Simulation summary

[r²SCAN+rVV10] free-standing monolayer SnSe (puckered): calculated VBM–CBM gap = 1.39 eV
[HSE06] (-102) TB in monoclinic ZrO2 (remark: from thin grains and few k-points, so it can be tenths of an eV off): calculated E_gap = 4.77 eV, position of the highest occupied level relative to the bulk valence band edge = 0.29 eV, lowest unoccupied level minus the bulk CBM = -0.17 eV
[HSE06 on r²SCAN geometries] SiC [P63mc], 4H polytype, in biaxial tension in (0001), equal strains in the plane, free along its normal (remark: on a coarse k-mesh that may miss the band edges): E_g at the highest stress reached with r2SCAN = 1.02 eV
[r2SCAN] Si [Fd-3m, No. 227], (111) cleavage through a layer of interstitial He, 1 He per 4 primitive in-plane unit cells (planar density 1.95 × 10¹⁴ cm⁻²), electrically neutral cell, fracture plane between layers initially 2.36 Å apart (remark: on a k-mesh that may miss the band edges): calculated bandgap at a rigid opening displacement of 0.25 Å = 0.81 eV, calculated bandgap at a rigid opening displacement of 0.45 Å = 0.76 eV, calculated bandgap at a rigid opening displacement of 0.61 Å = 0.67 eV, calculated bandgap at a rigid opening displacement of 0.65 Å = 0.64 eV, calculated bandgap at a rigid opening displacement of 0.9 Å = 0.45 eV, calculated bandgap at a rigid opening displacement of 1.4 Å = 0.19 eV
[HSE06 on r²SCAN geometries] GaN [P6_3mc, No. 186], ordered substitutional alloy with Al occupying 1/8 of the Ga sites, wurtzite-type, uncharged Ga7AlN8 cell in space group P3m1, under pure shear stress along [-12-10] on (10-10), remaining stresses relaxed (remark: on a coarse k-mesh that may miss the band edges): bandgap between the highest occupied and lowest unoccupied states at the maximum of the r2SCAN stress–strain curve (zero if the guest species contributes free carriers) = 2.58 eV
[PBEsol on rescaled r²SCAN geometries] PtSi [Pnma], free-standing 0.76 nm diameter [001] nanowire, 18 atoms per repeat, as Pt9Si9 (remark: partly reconstructed from the ideal cut): calculated electronic band gap = 0.08 eV [measured: undoped PtSi (B31, Pnma): band gap 0 eV (a metal, no gap)]
[HSE06 on r²SCAN geometries] Ge [Fd-3m, No. 227], ordered substitutional alloy with Ti occupying 1/16 of the Ge sites, electrically neutral F-43m cell of Ge15Ti, tensile test along [111], fully relaxed apart from the imposed strain (remark: on a coarse k-mesh that may miss the band edges): bandgap between the highest occupied and lowest unoccupied states at the maximum of the r2SCAN stress–strain curve (zero if the guest species contributes free carriers) = 0.00 eV
[HSE06 on r²SCAN geometries] InP [F-43m], under a constant hydrostatic pressure of 4 GPa, in tension along [111], other stresses relaxed, stress and strain counted from the hydrostatic state (remark: past the first instability in r2SCAN; on a coarse k-mesh that may miss the band edges): E_g at the highest stress reached with r2SCAN = 0.00 eV
[r2SCAN] LiTaO3 [R3c, No. 161], LiNbO3-type, (0001)[2-1-10] shear, other stress components relaxed (remark: on a coarse k-mesh that may miss the band edges): E_g at the highest stress reached with r2SCAN = 4.40 eV
[r2SCAN] ZnO [P6_3mc, No. 186], wurtzite, uniaxial tension along [10-10], all other stress components relaxed (remark: on a coarse k-mesh that may miss the band edges): E_g at the highest stress reached with r2SCAN = 0.99 eV
[r2SCAN] GaAs [F-43m, No. 216], ordered substitutional alloy with Sb occupying 1/8 of the As sites, neutral Ga8As7Sb supercell, space group F-43m, (111)[11-2] shear, all other stress components relaxed (remark: on a k-mesh that may miss the band edges): calculated E_g at a shear strain of 0% (highest filled to lowest empty state, 0 if the solute contributes carriers) = 0.50 eV, calculated E_g at a shear strain of 1.4% (highest filled to lowest empty state, 0 if the solute contributes carriers) = 0.45 eV, calculated E_g at a shear strain of 3.5% (highest filled to lowest empty state, 0 if the solute contributes carriers) = 0.38 eV, calculated E_g at a shear strain of 7% (highest filled to lowest empty state, 0 if the solute contributes carriers) = 0.26 eV, calculated E_g at a shear strain of 10.5% (highest filled to lowest empty state, 0 if the solute contributes carriers) = 0.19 eV, calculated E_g at a shear strain of 14% (highest filled to lowest empty state, 0 if the solute contributes carriers) = 0.21 eV
[HSE06 on r²SCAN geometries] LiNbO3 [R3c, No. 161], structure type LiNbO3, equal biaxial tensile strain parallel to (10-10), stress-free along the normal (remark: on a coarse k-mesh that may miss the band edges): E_g at the highest stress reached with r2SCAN = 4.88 eV
[r2SCAN] MgO [Fm-3m, No. 225], cleavage along the (311) plane, cleaved between atomic layers 0.63 Å apart, one surface O-terminated and the other Mg-terminated (remark: on a k-mesh that may miss the band edges): calculated bandgap at a rigid opening displacement of 0.15 Å = 5.48 eV, calculated bandgap at a rigid opening displacement of 0.3 Å = 5.08 eV, calculated bandgap at a rigid opening displacement of 0.45 Å = 4.57 eV, calculated bandgap at a rigid opening displacement of 0.6 Å = 3.97 eV, calculated bandgap at a rigid opening displacement of 0.8 Å = 3.11 eV, calculated bandgap at a rigid opening displacement of 1.05 Å = 2.05 eV
[G0W0 from r²SCAN] free-standing monolayer 1T-PtS2: calculated VBM–CBM gap = 3.03 eV
[r2SCAN] TaAs [I4_1md, No. 109], isolated [110] nanowire with a diameter of 0.95 nm, made, 20 atoms/cell, cell formula Ta10As10 (remark: partly reconstructed from the ideal cut): calculated electronic band gap = 0.04 eV
[HSE06 on r²SCAN geometries] SrTiO3 [Pm-3m, No. 221], cubic perovskite structure, in tension along [110], other stresses relaxed (remark: in r2SCAN the structure is unstable, or nearly so, even before it's strained; on a coarse k-mesh that may miss the band edges): E_g at the highest stress reached with r2SCAN = 0.19 eV
[HSE06 on r²SCAN geometries] GaP [F-43m, No. 216], stretched along [111], otherwise unconstrained (remark: on a coarse k-mesh that may miss the band edges): E_g at the highest stress reached with r2SCAN = 0.93 eV
[r2SCAN] the (212) twin boundary in rutile TiO2 (remark: from thin grains and few k-points, so it can be tenths of an eV off; the two grains' band edges are offset, which narrows the gap; may depend on the cell's size): calculated E_gap = 2.30 eV
[PBEsol] (102) TB in monoclinic HfO2 (remark: from thin grains and few k-points, so it can be tenths of an eV off): calculated E_gap = 4.12 eV
[HSE06 on r²SCAN geometries] AlN [P63mc], ordered alloy with B on 1 of 4 Al sites, wurtzite structure, neutral Al3BN4 cell of symmetry P3m1, B fills whole (0001) planes, in tension along [0001], other stresses relaxed (remark: on a coarse k-mesh that may miss the band edges): bandgap between the highest occupied and lowest unoccupied states at the maximum of the r2SCAN stress–strain curve (zero if the guest species contributes free carriers) = 3.50 eV
[r2SCAN] Al2O3 [R-3c, No. 167], corundum lattice, sheared along [-1100] on the (0001) plane, remaining stresses kept at zero (remark: on a k-mesh that may miss the band edges): calculated band gap at 17.5% shear strain = 6.35 eV
[r2SCAN] C [Fd-3m, No. 227], stretched along [110], otherwise unconstrained (remark: on a k-mesh that may miss the band edges): calculated E_gap (tensile strain = 0%) = 4.36 eV, calculated E_gap (tensile strain = 1%) = 4.17 eV, calculated E_gap (tensile strain = 2.5%) = 3.87 eV, calculated E_gap (tensile strain = 5%) = 3.29 eV, calculated E_gap (tensile strain = 7.5%) = 2.63 eV, calculated E_gap (tensile strain = 10%) = 2.04 eV
[r2SCAN] SiO2 [P3_121, No. 152], α-quartz phase, tensile loading in the [10-11] direction, remaining stresses relaxed to zero (remark: the indices depend on the axes' setting, which may be turned 180° about c from the usual one; on a k-mesh that may miss the band edges): calculated E_gap (tensile strain = 25%) = 4.37 eV, calculated E_gap (tensile strain = 27.5%) = 3.92 eV, calculated E_gap (tensile strain = 30%) = 3.46 eV, calculated E_gap (tensile strain = 32.5%) = 2.96 eV, calculated E_gap (tensile strain = 35%) = 2.45 eV, calculated E_gap (tensile strain = 37.5%) = 1.92 eV
[r2SCAN] LiF [Fm-3m, No. 225], cleavage along the (110) plane, separated between two adjacent mixed Li–F layers, originally 1.41 Å apart (remark: on a k-mesh that may miss the band edges): calculated bandgap at a rigid opening displacement of 0.15 Å = 10.06 eV, calculated bandgap at a rigid opening displacement of 0.3 Å = 9.71 eV, calculated bandgap at a rigid opening displacement of 0.45 Å = 9.29 eV, calculated bandgap at a rigid opening displacement of 0.56 Å = 8.97 eV, calculated bandgap at a rigid opening displacement of 0.6 Å = 8.85 eV, calculated bandgap at a rigid opening displacement of 0.8 Å = 8.27 eV
[r²SCAN+rVV10] BN [P6_3/mmc, No. 194], cleavage along the (0001) plane, layered hexagonal form, fracture between atomic planes initially 3.26 Å apart, B and N in the top layer of each fracture surface (remark: on a k-mesh that may miss the band edges): calculated bandgap at a rigid opening displacement of 0.15 Å = 4.85 eV, calculated bandgap at a rigid opening displacement of 0.3 Å = 4.86 eV, calculated bandgap at a rigid opening displacement of 0.45 Å = 4.86 eV, calculated bandgap at a rigid opening displacement of 0.55 Å = 4.87 eV, calculated bandgap at a rigid opening displacement of 0.6 Å = 4.87 eV, calculated bandgap at a rigid opening displacement of 0.8 Å = 4.87 eV
[r2SCAN] Si3N4 [P6_3/m, No. 176], beta-Si3N4 structure type, [2-1-10] compression test, cell otherwise relaxed (remark: the structure may change to another form before the highest stress; on a k-mesh that may miss the band edges): calculated band-gap energy at 16% strain in compression = 2.81 eV, calculated band-gap energy at 16.2% strain in compression = 2.76 eV, calculated band-gap energy at 16.5% strain in compression = 2.73 eV, calculated band-gap energy at 17% strain in compression = 2.69 eV, calculated band-gap energy at 17.5% strain in compression = 2.65 eV, calculated band-gap energy at 18% strain in compression = 2.64 eV
[r²SCAN+rVV10] free-standing monolayer WSi2N4: calculated VBM–CBM gap = 2.24 eV